B20 RuGe [No. 198], point defect Al_Ge | r2SCAN with HSE06 band edges | charge-state transition level (0/−1) referenced to the VBM 0.01 eV | charge-state transition level (0/−1) under the CBM 0.60 eV
barium yttrium silver sulfide Ba2YAg5S6 [No. 12], (31-1) slab, top layer S, then Ag, from the bulk band edges | r2SCAN meta-GGA | E_vac − E_VBM 4.79 eV
lanthanum copper gallium selenide La2CuGaSe5 [No. 36] | r2SCAN+rVV10 with HSE06 band edges | p-type pinning energy E_pin(p) − E_VBM 0.49 eV | E_C − E_F at the n-type dopability limit 0.34 eV
HfAs2O7 [No. 14], point defect Co_Hf | HSE06 hybrid DFT (remark: further charges may be stable) | charge-state transition level (+1/0) referenced to the VBM 0.22 eV | charge-state transition level (+1/0) under the CBM 6.02 eV | charge-state transition level (0/−1) referenced to the VBM 1.62 eV | charge-state transition level (0/−1) under the CBM 4.63 eV | charge-state transition level (−1/−2) referenced to the VBM 3.09 eV | charge-state transition level (−1/−2) under the CBM 3.15 eV
Ge, C_Ge-In_Ge | HSE06 hybrid DFT | E_b (Fermi energy at the valence band edge, energy released on pairing) 0.61 eV | E_b (Fermi energy at mid-gap, energy released on pairing) 0.61 eV | E_b (Fermi energy at the conduction band edge, energy released on pairing) 0.61 eV | E_b (neutral pair from neutral constituents, energy released on pairing) 0.61 eV
BiB2O4F [No. 145], point defect F_O, at (0.15, 0.59, 0.31) on Wyckoff site 3a, growth optimized to form this defect | r2SCAN with HSE06 band edges (remark: further charges may be stable) | midgap formation energy 0.16 eV
Rb2Li2SiO4 [No. 2], point defect P_Si, under the most favorable growth conditions for the defect | r2SCAN with HSE06 band edges (remark: further charges may be stable) | midgap formation energy -0.22 eV
Ni0.75Zn0.25WO4 [P2/c], random alloy | r2SCAN+U | enthalpy of formation -1.98 eV atom⁻¹
ordered CdTe0.25Se0.25S0.5 [No. 121], point defect N_Te, under the most favorable growth conditions for the defect | r2SCAN+rVV10 with HSE06 band edges | midgap formation energy 2.90 eV
AgHg2BS4(100) slab [No. 31], top layer AgBS2, then S, from the bulk band edges | r2SCAN meta-GGA | conduction band minimum below the vacuum level 4.95 eV
chalcopyrite CuAlSe2 [I-42d], (102) surface, ending in CuAlSe2 over CuAlSe2 | r2SCAN meta-GGA | γ_surf 0.53 J m-2
Ba2HfSnO6 [Fm-3m], (311) surface, ending in half a plane of Sn over BaO3, from the bulk band edges | HSE06 hybrid DFT | conduction band minimum below the vacuum level 0.64 eV
Mg2SiO4 [P-3m1], (10-10) surface, ending in O over 2 Mg, from the bulk band edges | r2SCAN meta-GGA | E_vac − E_VBM 6.06 eV
Bi2(SeO3)2(SeO4) [No. 15], point defect N_O, 8f site at (0.21, 0.4, 0.02) | r2SCAN with HSE06 band edges | ZPL position for electron capture by a center of charge 0 3.51 eV | relaxation energy for electron capture in charge state 0 1.23 eV | mean phonon energy ħω for electron capture at q = 0 43 meV | Huang–Rhys factor (lower bound) for electron capture in the 0 charge state 28.4 | classical CC-diagram barrier to nonradiative electron trapping by a defect of charge 0 1.05 eV | PL band maximum ħω_max for radiative capture of a CBM electron in charge state 0 2.28 eV
ordered Sr0.5Ca1.5Sn(011) slab [No. 26], top layer Sr, then CaSn, from the bulk band edges | HSE06 hybrid DFT | conduction band minimum below the vacuum level 2.15 eV
barium palladium sulfide BaPdS2 [No. 63], point defect Va_S | r2SCAN+rVV10 with HSE06 band edges (remark: further charges may be stable) | charge-state transition level (+1/0) referenced to the VBM 0.56 eV | charge-state transition level (+1/0) under the CBM 0.63 eV